First-principles data

Calculations on P on N's site next to interstitial F in wurtzite GaN [P63mc] (charge -1, Cs symmetry, local vibrational mode: the 3rd highest of 9, mostly of atoms other than the defect's F, in a phonon gap) with DFT-r2SCAN (remark: the structure may be metastable in r2SCAN) yield a mode kinetic energy fraction on N at 2.33 Å from the defect's F of 0.33, a mode kinetic energy fraction on N at 2.34 Å from the defect's F of 0.27 and a mode kinetic energy fraction on N at 2.40 Å from the defect's F of 0.02.
With DFT-r2SCAN, we obtain for interstitial H in hexagonal La2O3 [P-3m1] (charge -1, D3d symmetry, local vibrational mode: the 2nd highest of 3) a mode kinetic energy fraction on the defect H of 0.80, a KE(O)/KE(mode) for O at 2.56 Å from defect H (maximum over 6 such atoms) of 0.03, a fraction of the mode's kinetic energy on an O atom 2.56 Å from the defect's H (2nd largest fraction among 6 such atoms) of 0.03, a KE(O)/KE(mode) for O at 2.56 Å from defect H (3rd highest ratio of 6 such atoms) of 0.03, a mode kinetic energy fraction on the 4th largest contributor of the 6 O neighbours 2.56 Å from the defect's H of 0.03 and a mode kinetic energy fraction on the 5th largest contributor of the 6 O neighbours 2.56 Å from the defect's H of 0.03.
Calculations on the oxygen-vacancy pair (O_P–v_Ga) in zinc-blende gallium(III) phosphide (charge -2, C3v symmetry, local vibrational mode: the highest of 2, 2-fold degenerate) with DFT-r2SCAN (remark: the cell may be too small) yield a mode kinetic energy fraction on the defect O of 0.85.